Calculated properties

* gas-phase reaction MoO2Br2 + SiF(OSiH3)3 → MoO(OSi(OSiH3)3)Br2F, second reactant: a molecular model of a fluoride; surface modeled: silica: transition-state theory with Eckart tunneling on ωB97M-V//ωB97X-D3(BJ) (remark: not checked against measurements; part of the path wasn't followed, so the barrier may be higher) log10 of the bimolecular rate constant in cm³/(molecule·s) at 100 °C (high-pressure limit) -28.7, log10 of the bimolecular rate constant in cm³/(molecule·s) at 200 °C (high-pressure limit) -26.2, log10 of the bimolecular rate constant in cm³/(molecule·s) at 300 °C (high-pressure limit) -24.5, log10 of the bimolecular rate constant in cm³/(molecule·s) at 400 °C (high-pressure limit) -23.3
* gas-phase reaction of Ta((CH3)3CN)(N(CH3)2)3 with CH3OH to form the addition product Ta((CH3)3CNH)(N(CH3)2)3(CH3O): transition-state theory with Eckart tunneling on r²SCAN-D4//ωB97X-D3(BJ) (remark: not checked against measurements; may be far slower at low pressure) log10 of the bimolecular rate constant in cm³/(molecule·s) at 100 °C (high-pressure limit) -13.7, log10 of the bimolecular rate constant in cm³/(molecule·s) at 200 °C (high-pressure limit) -13.8, log10 of the bimolecular rate constant in cm³/(molecule·s) at 300 °C (high-pressure limit) -13.9, log10 of the bimolecular rate constant in cm³/(molecule·s) at 400 °C (high-pressure limit) -13.9
* gas-phase ligand exchange Rh(CH2CHCHCH2)Cp + Al(CH3)3 → Rh(CH2CHCHCH2)(CH3) + Al(CH3)2Cp: transition-state theory with Eckart tunneling on ωB97M-V//ωB97X-D3(BJ) (remark: not checked against measurements; in ωB97M-V at 300 °C it's limited by the products' separation, so only an upper bound) log10 of the bimolecular rate constant in cm³/(molecule·s) at 100 °C (high-pressure limit) -33.7, log10 of the bimolecular rate constant in cm³/(molecule·s) at 200 °C (high-pressure limit) -28.2, log10 of the bimolecular rate constant in cm³/(molecule·s) at 300 °C (high-pressure limit) -24.6, log10 of the bimolecular rate constant in cm³/(molecule·s) at 400 °C (high-pressure limit) -22.1
* gas-phase reaction WOF4 + N2H4 → WO(NH2NH)F3 + HF: transition-state theory with Eckart tunneling on PW6B95-D3(BJ)//ωB97X-D3(BJ) (remark: the same calculation in ωB97M-V missed its lab check on rates) log10 of the bimolecular rate constant in cm³/(molecule·s) at 100 °C (high-pressure limit) -15.8, log10 of the bimolecular rate constant in cm³/(molecule·s) at 200 °C (high-pressure limit) -15.6, log10 of the bimolecular rate constant in cm³/(molecule·s) at 300 °C (high-pressure limit) -15.4, log10 of the bimolecular rate constant in cm³/(molecule·s) at 400 °C (high-pressure limit) -15.2
* gas-phase oxidative addition Rh(C2H4)2(acac) + NH3 → RhH(C2H4)2(acac)(NH2), acac: acetylacetonate: transition-state theory with Eckart tunneling on r²SCAN-D4//ωB97X-D3(BJ) (remark: the same calculation in ωB97M-V missed its lab check on rates; may be far slower at low pressure) log10 of the bimolecular rate constant in cm³/(molecule·s) at 100 °C (high-pressure limit) -32.7, log10 of the bimolecular rate constant in cm³/(molecule·s) at 200 °C (high-pressure limit) -28.6, log10 of the bimolecular rate constant in cm³/(molecule·s) at 300 °C (high-pressure limit) -25.8, log10 of the bimolecular rate constant in cm³/(molecule·s) at 400 °C (high-pressure limit) -23.8
* RhCl(PF3)2 + SiH3 → Rh(PF3)2 + SiH3Cl (abstraction, gas phase): transition-state theory with Eckart tunneling on PW6B95-D3(BJ)//ωB97X-D3(BJ) (remark: not checked against measurements; in ωB97M-V at 300 °C it's limited by collisions, so only an upper bound; part of the path wasn't followed, so the barrier may be higher; overstated, as the saddle lies below the reactants) log10 of the bimolecular rate constant in cm³/(molecule·s) at 100 °C (high-pressure limit) -9.4, log10 of the bimolecular rate constant in cm³/(molecule·s) at 200 °C (high-pressure limit) -9.3, log10 of the bimolecular rate constant in cm³/(molecule·s) at 300 °C (high-pressure limit) -9.3, log10 of the bimolecular rate constant in cm³/(molecule·s) at 400 °C (high-pressure limit) -9.3
* the gas-phase protolysis Ni(acac)2 + HCl → Ni(acac)Cl + Hacac, Hacac: acetylacetone (enol), acac: acetylacetonate: transition-state theory with Eckart tunneling on ωB97M-V//ωB97X-D3(BJ) (ωB97X-V for some structures) (remark: this method missed its lab check on rates; a ground state's spin is unsure; overstated, as the saddle lies below the reactants) log10 of the bimolecular rate constant in cm³/(molecule·s) at 100 °C (high-pressure limit) -11.6, log10 of the bimolecular rate constant in cm³/(molecule·s) at 200 °C (high-pressure limit) -11.9, log10 of the bimolecular rate constant in cm³/(molecule·s) at 300 °C (high-pressure limit) -12.1, log10 of the bimolecular rate constant in cm³/(molecule·s) at 400 °C (high-pressure limit) -12.2
* gas-phase reaction Si(CH3)3(N(CH3)2) + cyclo[NHSiH2NHSiH2] → Si(CH3)3(NHSiH2NHSiH2N(CH3)2), second reactant: a molecular model of a silazane ring of two Si; surface modeled: silicon nitride: transition-state theory with Eckart tunneling on PW6B95-D3(BJ)//ωB97X-D3(BJ) (remark: not checked against measurements; a structure keeps a stray imaginary mode) log10 of the bimolecular rate constant in cm³/(molecule·s) at 100 °C (high-pressure limit) -23.8, log10 of the bimolecular rate constant in cm³/(molecule·s) at 200 °C (high-pressure limit) -22.4, log10 of the bimolecular rate constant in cm³/(molecule·s) at 300 °C (high-pressure limit) -21.5, log10 of the bimolecular rate constant in cm³/(molecule·s) at 400 °C (high-pressure limit) -20.8